Within r²SCAN on r²SCAN+rVV10 geometries, a surface Ge atom (bonded to 3 Ge, and to Br of the adsorbate; 0.5 Å below the adsorbate-free surface's top heavy atom) beside reacted HBr (split into Br (on Ge) and H (on Ge)) on bare Ge(100), with buckled dimers (p(2×2)) (coverage 0.78 per nm²) (remark: other products may be lower) is found to have a ground-state QTAIM charge of Ge of 0.35 e and a Bader charge of Ge with the core hole (hole charge included) of 0.06 e.